At the LDA (VWN) level, ThCr2Si2-type BaNi₂As₂ shows an electronic DOS in a window of about ±0.2 eV centered on the Fermi energy of 0.772 states/eV per atom.

According to TM, rhombohedral Re₂CrMn₃ [R3̄m] has an electronic DOS in a window of about ±0.2 eV centered on the Fermi energy of 0.754 states/eV per atom.